compound  system  functional  remark  E_des of the etch product [eV]
fluorinated (10-10) facet of wurtzite-phase ZnO carrying 11.9 F per square nanometre  reaction Zn(C2H5)2* → Zn vacancy + Zn(C2H5)2(g) at a top Zn atom (originally bonded to 4 F and 1 O), 1.34 nm² cell  rev-vdW-DF2//r2SCAN+rVV10  not checked against measurements; a state may be metastable; the surface is metastable, as it has a lower form  1.10